Calculated properties

At the r2SCAN + T-matrix and Boltzmann transport level, Se_O in β-gallium(III) oxide (threefold-coordinated O site with two octahedral Ga neighbors, neutral charge state, defect concentration 1×10²⁰ cm⁻³) (remark: this method missed its lab check) shows a mean phonon-defect scattering rate τ⁻¹ at 1.5 THz from the force-constant perturbation VK alone of 0.71 ns⁻¹, a mean phonon-defect scattering rate τ⁻¹ at 2 THz from the force-constant perturbation VK alone of 3.4 ns⁻¹, a mean phonon-defect scattering rate τ⁻¹ at 3 THz from the force-constant perturbation VK alone of 22 ns⁻¹, a mean phonon-defect scattering rate τ⁻¹ at 4 THz from the force-constant perturbation VK alone of 76 ns⁻¹ and a mean phonon-defect scattering rate τ⁻¹ at 6 THz from the force-constant perturbation VK alone of 68 ns⁻¹. At the r²SCAN level, fcc Cu(110) under a thin melt-quenched SiO2 layer (layer of 39 atoms per nm², mean of 2 samples, 108 Å² surface cell) (remark: a learned potential made the layer) shows an avg. Cu-O bond length, deposit–substrate of 2.02 Å. At the ωB97M-V/SMD//B3LYP-D4 level, the breaking of the Ga-O bond in a cluster model of Ga2O3, Ga(OH)2(H2O)-OGa(OH)2(H2O), on reaction with HF in the aqueous phase (microsolvated by 3 extra waters, 1 mol/L etchant, metal binds the entering ligand first) (remark: this method missed its lab check; includes the metal's uptake of water; the metal may hold too few waters; forms with a further bridge, which can be much lower, were left out) shows an electronic energy of the entrance-channel complex relative to the separated-reactant asymptote of -77.9 kJ/mol, an electronic energy of the Ga–F bond-forming first transition state with respect to the separated reactants of -56.9 kJ/mol, an electronic energy, with respect to the isolated reactants, of the intermediate with the bond unbroken and a new group other than H2O bound to the metal centre of -102.1 kJ/mol, a relative electronic energy of TS2 (Ga-O scission, separated reactants as zero) of -71.8 kJ/mol and an electronic energy of the post-reactive complex measured from the reactants at infinite separation of -91.4 kJ/mol. At the r2SCAN ΔSCF on r2SCAN+rVV10 geometries level, a Si atom (in H4NSi3; bonded to 2 H and N, and to Ru of the surface) of reacted trisilylamine (split into H4NSi3 (on O and Ru) and 5 × H (on Ru)) on Ru(0001) slab with an ordered (2×2) overlayer of O adatoms in threefold hcp positions (¼ monolayer) (surface coverage 0.99 nm⁻²) (remark: its lab check passed, but had no case like this; other products may be lower) shows a Si 2p3/2 BE (vs. EF, one-point calibration to experiment) of 99.63 eV. According to r2SCAN+rVV10, the reaction Si-O + HBr → Si-Br + H-O of one molecule with one Si-O bond in phosphosilicate glass (PSG) with P:Si = 1:8 (Si32P4O74 model) (in the final state, for one site chosen for a low-lying TS (bond length 1.63 Å, attacked Si neighbors: 4 O, leaving O neighbors: 2 Si, Si–O–Si angle: 126°)) (remark: the glass is a bond-switching model; the attacked bond doesn't fully break) has a QTAIM charge of the attacked Si center of 3.16 e, a net Bader charge on the departing O of -1.51 e, a Bader charge on the Br atom of the molecule of -0.68 e and a net atomic charge of the transferred H from Bader analysis of 0.68 e. According to optB88-vdW//r2SCAN+rVV10, aniline adsorbed on hydroxylated (-111) surface of monoclinic ZrO2, with 4.5 bridging OH groups per nm² (1.33 nm² supercell) (remark: not checked against measurements; includes a rearrangement of the surface) has a molecular adsorption energy, E(surface + molecule) − E(surface) − E(molecule) of -1.65 eV. According to scalar-relativistic LDA, an isolated pair of neutral He and Tl atoms (lowest electronic state found, relative to the separate atoms) (remark: not checked against measurements) has a potential energy of interaction with the atoms 0.1 Å apart of 9837.0 eV, a potential energy of interaction with the atoms 0.125 Å apart of 6695.2 eV, a potential energy of interaction with the atoms 0.15 Å apart of 4759.7 eV, a potential energy of interaction with the atoms 0.2 Å apart of 2645.7 eV, a potential energy of interaction with the atoms 0.25 Å apart of 1633.7 eV and a potential energy of interaction with the atoms 0.3 Å apart of 1083.9 eV. At the transition-state theory on r2SCAN+rVV10 level, the reaction Si-N + NH3 → Si-NH2 + H-N of one molecule with one Si-N bond in hydrogenated silicon-rich silicon nitride (SRN, a-SiN:H, H atomic fraction 13%) represented by Si52N56H16 (at one 1.75 Å bond picked for a low transition state, with the attacked Si bonded to 3 N and 1 Si, and the leaving N to 1 H and 2 Si at angles of 109° and 123° to the bond) (remark: not checked against measurements; the glass is a bond-switching model; the attacked bond doesn't fully break; no tunnelling or back reaction) shows a lg A at 25 °C (prefactor A in s⁻¹, incl. ZPVE contribution) of 15.2, a log10(k/s⁻¹) at 400 °C, with the molecule already next to the bond of 4.9, a log₁₀ of the pseudo-first-order rate constant per bond in s⁻¹, in equilibrium with gas at 1 bar and 400 °C of 2.9, a lg A at 400 °C (prefactor A in s⁻¹, incl. ZPVE contribution) of 14.0, a log10(k/s⁻¹) at 900 °C, with the molecule already next to the bond of 8.4 and a log₁₀ of the pseudo-first-order rate constant per bond in s⁻¹, in equilibrium with gas at 1 bar and 900 °C of 3.9. At the B3LYP-D4/C-PCM level, the second intermediate in the aqueous cleavage of the Si-O bond of Si(OH)F2-OSiH3 (a cluster model of SiO2) by HF2⁻ (3 further explicit waters, etchant at 1 mol/L, associative path; at this point: adduct) shows a Si–O distance to the leaving group of 1.796 Å. At the optB88-vdW//rev-vdW-DF2 level, CF3C(O)2CHC(O)CF2O adsorbed on Cu(111) (remark: the same calculation in rev-vdW-DF2 missed its lab check) shows a formation energy relative to H2O(g), CH4(g), HF(g) and H2(g) of 9.78 eV. According to r2SCAN+rVV10 on rev-vdW-DF2 geometries, an ordered monolayer of the aminosilane C16H21NSi (O-H* + R-SiMe2(NMe2) → O-SiMe2R* + HNMe2, R = biphenyl-4-yl) on (0001) plane of low quartz (α-SiO2) with a silanol number of 9.7 OH/nm² (all geminal) (remark: this kind of calculation missed its lab check; at one density or more, includes a rearrangement of the surface) has a packing density with the lowest energy per molecule among 1.95, 2.44 and 3.25 of 1.95 molecules/nm². At the PBE0-D3(BJ)//ωB97X-D3(BJ) level, the gas-phase dissociative electron attachment e⁻ + C2H5Cl → CH2Cl⁻ + CH3 (parent molecule: chloroethane) (remark: not checked against measurements) shows a thermochemical reaction threshold ΔE(0 K) of 3.19 eV. According to r2SCAN-D4//PBE0-D3(BJ), the gas-phase reaction AlCl3(py) → AlCl3 + pyridine (py: pyridine) (remark: this method missed its lab check) has a ΔH_diss(298 K) of the bond of 171.5 kJ/mol. At the PBE0-D3(BJ)/SMD//B3LYP-D4 with 12 explicit outer waters level, [Cr(OH)(H2O)5]2+ = [Cr(OH)2(H2O)4]+ + H+ (aqueous) (remark: the same calculation in ωB97M-V/SMD missed its lab check; the method's mean absolute error on like measurements is 2.2 log units) shows a −log Ka at 25 °C of 3.7. At the r²SCAN level, H interstitial in amorphous In-Ga-Zn-O (In:Ga:Zn = 1:4:1) (total charge -1, r(In–H) = 1.75 Å, r(H···O) = 2.40 Å to the nearest O) (remark: a learned potential made the glass; this method's wavenumbers just missed their lab check) shows a top harmonic frequency among the H vibrations of 1732 cm^-1 and a QTAIM charge of H of -0.40 e. At the PBE0-D3(BJ) level, the gas-phase reaction TaCl4(OMe) → TaCl3(OMe) + Cl shows a d(Ta-Cl) to the leaving ligand in the reactant of 2.334 Å, a total WMBO to the leaving ligand of 0.89, a relaxed force constant of the bond that breaks of 219 N/m, a Bader charge of the leaving ligand in the reactant of -0.59 e and an electronic dissociation energy to frozen fragments of 482 kJ/mol. According to PBEsol ΔSCF on r2SCAN+rVV10 geometries, a surface Mg atom (bonded to 5 O, and to F of the adsorbate; level with the adsorbate-free surface's top heavy atom; one of 2 alike) beside intact adsorbed CF2 on clean MgO(100) (surface coverage 0.71 nm⁻²) (remark: its lab check passed, but had no case like this; at best metastable, as a reacted form is lower) has a ΔEB(Mg 2p3/2) relative to the substrate line of 1.05 eV. At the r²SCAN level, substitutional Cu on an Ga site with added H near the amorphous Al2O3/amorphous InGaZnO4 interface (d_int = 1.9 Å (in a-InGaZnO4, from interface #1)) (remark: one site in one model; not checked against measurements) shows an E_reaction (passivation, H2 reservoir) at EF = E_midgap of amorphous InGaZnO4, negative for exothermic of -1.92 eV. According to r²SCAN, an In atom (bonded to 5 O and 1 H; to 6 O without the defect; 2.03 Å from the defect) at an O vacancy holding one H (charge +1; as H on metal; the missing O was bonded to 4 In; nearest metals In at 2.0 Å, In at 2.2 Å, In at 2.8 Å, In at 3.0 Å and In at 3.6 Å) in amorphous ternary oxide containing indium and zinc in a mole ratio of 5 to 1 (remark: such values missed their lab check, which had only other elements; a learned potential made the glass) has a QCC C_Q for In-115 of 60 MHz and a quadrupole asymmetry parameter η of 0.73. According to LDA, rock salt Al0.75Sc0.25N with Ca on 4.17% of the cation sites and Zr on 4.17% of the cation sites (stress-free, one quasi-random Al32Sc12Zr2Ca2N48 cell) (remark: the same calculation in HSE06 missed its lab check) has a calculated energy band gap (counting any defect levels) of 1.1 eV. At the r2SCAN-D4//ωB97X-D3(BJ) level, the gas-phase dissociation Mo(cod)(CO)4 → Mo(cod)(CO)3 + CO (cod: 1,5-cyclooctadiene) (remark: not checked against measurements) shows a bond dissociation energy (BDE) at 0 K of 1.61 eV. According to ωB97M-V//r2SCAN+rVV10 with a CCSD(T) cluster correction, the reaction SiH3* → SiH* + H2(g) (elimination from an adsorbed fragment; the group's H leaves with one of its own H atoms) at two bonded surface atoms (Si-SiH3 and Si-H) on otherwise H-terminated Si(110) (1.25 nm² surface cell) (remark: not checked against measurements) has an energy change of reaction, final state = separated products of 2.29 eV, an energy change of reaction up to the adsorbed products of 2.18 eV and an E_des of the gaseous product of 0.11 eV. At the r2SCAN + spin-orbit coupling level, Li5Sn2 (R-3m) (r2SCAN structure) shows a resistivity–mean free path product for transport along a, constant-λ approximation of 23.9 ×10⁻¹⁶ Ω m², a ρ₀λ product along c (constant mean free path approximation) of 28.2 ×10⁻¹⁶ Ω m² and a ρλ product (constant mean free path, from the direction-averaged conductivity) of 25.2 ×10⁻¹⁶ Ω m². According to r2SCAN+rVV10 on rescaled rev-vdW-DF2 geometries, As in place of one Mo atom 4.4 Å below the Mo(110) surface (remark: the same calculation in rev-vdW-DF2 missed its lab check on pure metals) has a substitution energy of As for Mo (As referenced to gas-phase AsH3 minus 3/2 H2, Mo to solid Mo) of -0.24 eV.